Simulation summary

clean AlN(101̄0) surface, reaction Mg (adatom) + Al (top layer) → Mg (top layer) + Al (adatom) (an adatom's exchange into the top layer), 1.23 nm² cell by RPBE//r2SCAN+rVV10 (remark: not checked against measurements) -> barrier height with respect to an intermediate 1.55 eV, activation energy of the reverse reaction 1.14 eV